{"compound": "In3SbTe3", "space_group": "R3m", "system": "temperature: 300, bands: hse06, carriers: holes, doping: 19", "method": "strained cells' stresses (r²SCAN+rVV10)", "longitudinal modulus C_L as entered in AMSET [GPa]": 54}
{"compound": "tetragonal Sr₂CdN₂", "space_group": "I4/mmm", "system": "temperature: 300, bands: hse06, carriers: holes, doping: 19", "method": "strained cells' stresses (r²SCAN+rVV10)", "longitudinal modulus C_L as entered in AMSET [GPa]": 123}
{"compound": "rhombohedral LiSbTe₂", "space_group": "R3̄m", "system": "temperature: 600, carriers: holes, doping: 19", "method": "strained cells' stresses (r²SCAN+rVV10)", "longitudinal modulus C_L as entered in AMSET [GPa]": 69}
{"compound": "LaInI4", "space_group": "C2/m", "method": "strained cells' stresses (r²SCAN+rVV10)", "longitudinal modulus C_L as entered in AMSET [GPa]": 19}